formula; symmetry; functional; E_form [eV/atom]
ZnRuBaP; P4/nmm; DFT-r2SCAN; -0.69